Simulation summary

Formula  Symmetry  Case  Functional  Result
Pt6YLu  No. 225  -  r2SCAN  theoretical band gap 0.0 eV
Y4AsS3  I4/mmm  -  r2SCAN  theoretical band gap 0.0 eV
Co7Ni8Ga  P4/mmm  -  r2SCAN  bulk elastic modulus 209 GPa
Ru3Ti2Sc (101) surface  No. 123  -  PBEsol  workfunction 3.8 eV
Pd5Fe3  No. 65  -  r2SCAN  volumetric mass density 10.30 g cm⁻³; decomposition energy ΔEd (compound minus competing phases) 17 meV per atom; cohesive energy of the solid 4.44 eV/atom; N(EF) 0.61 per eV per atom
NaBiTeSe  R3m  -  r2SCAN  ΔEf -0.7 eV/atom
GaCuGe2P4 (102) surface  No. 121  -  r2SCAN  surface formation energy 0.9 J/m^2
GePoO4  No. 88  temperature: 900, bands: hse06, carriers: electrons, doping: 19  strained cells' stresses (r²SCAN)  input longitudinal modulus for the AMSET calculation 286 GPa